{"formula": "BO₂Tl", "sg": "R-3, No. 148", "xc": "DFT-r2SCAN", "theoretical density [g/cc]": 6.20, "energy above the convex hull of competing phases [meV/atom]": 30, "cohesive energy (E_coh) [eV per atom]": 5.43}
{"formula": "InS₂Tl", "sg": "P2₁2₁2₁, No. 19", "xc": "r2SCAN+rVV10", "compression modulus [GPa]": 31}
{"formula": "Ag₈Cs₂Na₂O₂₀Rb₃V₅", "sg": "I-42m, No. 121", "xc": "r2SCAN+rVV10, without spin-orbit coupling, averaged at 300 K, over all directions", "mean hole effective mass mh* [mₑ]": 3.87}
{"formula": "Cd₁₅Ga₁₆N₁₆O₁₆Sn", "sg": "P1, No. 1", "xc": "DFT-HSE06", "theoretical energy band gap [eV]": 1.25}
{"formula": "ordered KGa₀.₅Al₀.₅Se₂", "sg": "I-42m, No. 121", "xc": "DFT-HSE06", "net magnetization [μB per atom]": 0.00}
{"formula": "SiSe2", "sg": "Ibam", "xc": "HSE06+D3", "net magnetization [μB per atom]": 0.00}
{"formula": "Li5Ta6Se12", "sg": "P-31m", "xc": "DFT-r2SCAN", "enthalpy of formation [eV per atom]": -1.10}
{"formula": "AcCsO₂", "sg": "R-3m, No. 166", "xc": "r2SCAN+rVV10", "net magnetization [μB per atom]": 0.00}
{"formula": "Ta8MoN15", "sg": "C2/m", "xc": "DFT-r2SCAN", "net magnetization [μB per atom]": 0.00}
{"formula": "BiSbO3", "sg": "Imma", "xc": "DFT-r2SCAN", "weighted surface energy of the Wulff shape [J/m2]": 0.11, "flatness of the equilibrium crystal shape": 1.19, "equilibrium crystal shape (ECS) elongation": 1.77, "formation energy of a 5-nanometer particle [eV per atom]": -1.318}
{"formula": "CaTi2O5", "sg": "Pmmn", "xc": "DFT-r2SCAN", "theoretical density [g/cc]": 3.49, "energy above the convex hull of competing phases [meV/atom]": 24, "cohesive energy (E_coh) [eV per atom]": 6.59}
{"formula": "SrZrO3", "sg": "R-3", "xc": "DFT-r2SCAN", "theoretical energy band gap [eV]": 5.37}